Simulation summary

r2SCAN+rVV10 gives I-covered Cu(110) at a coverage of 1.4 I atoms/nm², starting from the clean surface (0.72 nm² supercell) (remark: from a provisional projection) an initial mean ICOHP of intact Cu–Cu backbonds, surface Cu later bonded to 1 added I of -0.93 eV and a bond-averaged ICOHP for intact back bonds from surface Cu with 1 added I to neighboring Cu, after modification of -0.89 eV.